Simulation summary

Compound  Space group  Method  Result
Sr5Sb4  Cmce, #64  r2SCAN+rVV10 shifted to the HSE06 gap  refractive index at long wavelengths 3.06; electronic permittivity 9.34; refractive index at 589 nm 3.61; birefringence at long wavelengths 0.102; birefringence at 589 nm 0.135; onset of direct absorption at 1 per μm 1.00 eV
C6H6BrCuNO4  P2_1/c, #14  r2SCAN+rVV10 shifted to the HSE06 gap  refractive index at long wavelengths 1.76; electronic permittivity 3.09; refractive index at 589 nm 1.80; birefringence at long wavelengths 0.213; birefringence at 589 nm 0.244; Abbe number 25
PuNaRb2OF5  I4mm, #107  r2SCAN shifted to the HSE06 gap  refractive index at long wavelengths 1.52; electronic permittivity 2.31; refractive index at 589 nm 1.53; birefringence at long wavelengths 0.103; birefringence at 589 nm 0.112; Abbe number 60
LiK2RbCl4  Cmcm, #63  r2SCAN+rVV10 shifted to the HSE06 gap  refractive index at long wavelengths 1.55; electronic permittivity 2.41; refractive index at 589 nm 1.57; birefringence at long wavelengths 0.003; birefringence at 589 nm 0.003; Abbe number 51
TaIrBa2O6  Fm-3m, #225  r2SCAN shifted to the HSE06 gap  refractive index at long wavelengths 2.29; electronic permittivity 5.22; refractive index at 589 nm 2.36; Abbe number 23; onset of direct absorption at 1 per μm 3.90 eV; calculated onset above band gap 0.64 eV
DyCuTe2O6Cl  P2_1/c, #14  r2SCAN shifted to the HSE06 gap  refractive index at long wavelengths 1.92; electronic permittivity 3.68; refractive index at 589 nm 1.96; birefringence at long wavelengths 0.162; birefringence at 589 nm 0.181; Abbe number 32
CrFeAc2O6  P4/mmm, #123  r2SCAN+U shifted to the HSE06 gap  refractive index at long wavelengths 2.20; electronic permittivity 4.84; refractive index at 589 nm 2.27; birefringence at long wavelengths 0.014; birefringence at 589 nm 0.026; Abbe number 23
Hg2BrF  Cm  r2SCAN+rVV10 shifted to the HSE06 gap  refractive index at long wavelengths 2.22; electronic permittivity 4.95; refractive index at 589 nm 2.38; birefringence at long wavelengths 0.496; birefringence at 589 nm 0.655; Abbe number 9.3
Bi2Ag3K2Cs  R-3m, #166  r2SCAN+rVV10 shifted to the HSE06 gap  refractive index at long wavelengths 3.06; electronic permittivity 9.36; refractive index at 589 nm 4.29; birefringence at long wavelengths 0.203; birefringence at 589 nm 0.964; onset of direct absorption at 1 per μm 1.51 eV
CrNaP2S6  P2_1/c, #14  r2SCAN shifted to the HSE06 gap  refractive index at long wavelengths 2.35; electronic permittivity 5.54; refractive index at 589 nm 2.53; birefringence at long wavelengths 0.349; birefringence at 589 nm 0.466; Abbe number 8.0
TlBiZn2Cl8  R-3  r2SCAN shifted to the HSE06 gap + SOC  refractive index at long wavelengths 2.00; electronic permittivity 4.00; refractive index at 589 nm 2.08; birefringence at long wavelengths 0.011; birefringence at 589 nm 0.014; Abbe number 16
Mg2CdTe3  Cc  r2SCAN+rVV10 shifted to the HSE06 gap  refractive index at long wavelengths 2.39; electronic permittivity 5.73; refractive index at 589 nm 2.58; birefringence at long wavelengths 0.004; birefringence at 589 nm 0.008; onset of direct absorption at 1 per μm 2.74 eV
ScFeO3  P6_3/mmc, #194  r2SCAN+U shifted to the HSE06 gap  refractive index at long wavelengths 2.13; electronic permittivity 4.52; refractive index at 589 nm 2.21; birefringence at long wavelengths 0.060; birefringence at 589 nm 0.070; Abbe number 18
rock-salt LaN  Fm-3m  r2SCAN shifted to the HSE06 gap  refractive index at long wavelengths 3.13; electronic permittivity 9.78; refractive index at 589 nm 2.64; onset of direct absorption at 1 per μm 0.97 eV; calculated onset above band gap 0.18 eV; onset of direct absorption at 10 per μm 1.09 eV
C32H28Ag2F2N2O4  P-1, #2  r2SCAN+rVV10 shifted to the HSE06 gap  refractive index at long wavelengths 1.78; electronic permittivity 3.18; refractive index at 589 nm 1.83; birefringence at long wavelengths 0.352; birefringence at 589 nm 0.396; Abbe number 24
PbGaNbO5  C2/c  r2SCAN shifted to the HSE06 gap  refractive index at long wavelengths 2.22; electronic permittivity 4.94; refractive index at 589 nm 2.31; birefringence at long wavelengths 0.072; birefringence at 589 nm 0.082; Abbe number 19